{"compound": "trigonal Au3Bi3In2Sn", "space_group": "P3m1", "method": "r2SCAN+rVV10", "remark": "doubtful: it includes the strain energy of another functional's geometry", "formation energy [eV per atom]": -0.07}
{"compound": "rhombohedral TaNb2N3", "space_group": "R32", "system": "-3% (0001) biaxial strain, out-of-plane dimension fixed", "method": "DFT-PBEsol", "theoretical energy band gap [eV]": 0.00}
{"compound": "trigonal ZrSi4C5", "space_group": "P3m1", "method": "DFT-PBEsol", "formation energy [eV per atom]": -0.11}
{"compound": "orthorhombic La2YAl3O9", "space_group": "Cmmm", "system": "biaxially strained by +0.8% in the (001) plane", "method": "DFT-PBEsol", "a [Å]": 5.335, "unit-cell edge length b [Å]": 15.99, "length of lattice vector c [Å]": 3.719, "ρ [g/cm^3]": 6.194, "⟨dNN⟩ [Å]": 2.024, "distance from aluminum to the closest atom in its first coordination shell [Å]": 1.859}